Within DFT-r2SCAN, hexagonal NaLa2C3O9F (P-6m2) (remark: doubtful) is found to have a hole eff. mass (directional harmonic avg.) of 1.982 mₑ.
cubic SnTiF6 (Fm-3m) was studied in DFT-PBEsol, where its hole eff. mass (directional harmonic avg.) equals 0.635 mₑ, its VRH shear modulus G equals 16.82 GPa, its Hill-averaged Young's modulus equals 45.99 GPa, its C11 equals 134.3 GPa and its C12 equals 19.27 GPa.
Within DFT-r2SCAN, BaMgSe2 (Cmcm) is found to have a hole eff. mass (directional harmonic avg.) of 0.628 mₑ.
tetragonal Sr4PBiO (I4mm) was studied in r2SCAN+D3(BJ)-ATM (remark: doubtful), where its hole eff. mass (directional harmonic avg.) equals 0.362 mₑ.
rhombohedral CdIn2SiO6 (R3) was studied in DFT-r2SCAN (remark: doubtful), where its hole eff. mass (directional harmonic avg.) equals 1.577 mₑ.
cubic RbVN2 (Fd-3m) was studied in DFT-r2SCAN (remark: doubtful), where its hole eff. mass (directional harmonic avg.) equals 0.290 mₑ.
orthorhombic Na2GeClBr3 (Immm) was studied in DFT-r2SCAN, where its hole eff. mass (directional harmonic avg.) equals 0.155 mₑ.
rhombohedral RbLi2As (R-3m) was studied in DFT-PBEsol, where its hole eff. mass (directional harmonic avg.) equals 0.292 mₑ, its VRH shear modulus G equals 14.52 GPa, its Hill-averaged Young's modulus equals 35.32 GPa, its C11 equals 71.33 GPa and its C12 equals 10.41 GPa.
Within r2SCAN+D3(BJ)-ATM, tetragonal YLuV2O8 (I-4) is found to have a hole eff. mass (directional harmonic avg.) of 2.149 mₑ.
monoclinic BiSbTe2I2 (Pm) was studied in r2SCAN+D3(BJ), where its hole eff. mass (directional harmonic avg.) equals 0.746 mₑ.
Within DFT (LDA), Li4CuNI2 (Immm) (remark: doubtful) is found to have a hole eff. mass (directional harmonic avg.) of 1.103 mₑ.
KGaGeS4 (I-4) was studied in DFT-PBEsol (remark: doubtful), where its hole eff. mass (directional harmonic avg.) equals 1.913 mₑ.
Within optPBE-vdW, Mg2AlGaAs2O2 (Pc) is found to have a hole eff. mass (directional harmonic avg.) of 1.697 mₑ and an energy of mixing ΔE_mix (reference states: MgGaAsO and MgAlAsO, both in space group Pca21) of 0.401 meV atom⁻¹.
Within DFT-PBEsol, In3Ga2P4Sb (Cm) is found to have a hole eff. mass (directional harmonic avg.) of 0.094 mₑ, a maximum zone-centre vibrational frequency of the computational cell of 353.0 1/cm and an energy of mixing ΔE_mix (reference states: In5P4Sb and Ga5P4Sb, both in space group Cm) of 2.671 meV atom⁻¹.
Within DFT-PBEsol, orthorhombic Cs2TeS2 (Cmc2_1) is found to have a hole eff. mass (directional harmonic avg.) of 1.339 mₑ, a VRH shear modulus G of 9.71 GPa, a Hill-averaged Young's modulus of 24.19 GPa, a maximum zone-centre vibrational frequency of the computational cell of 324.5 1/cm, a Hill-averaged Poisson ratio of 0.245 and a vL (polycrystal) of 2.542 km s⁻¹.
Within mBJ, YScAl2N4 (R3m) is found to have a hole eff. mass (directional harmonic avg.) of 0.504 mₑ.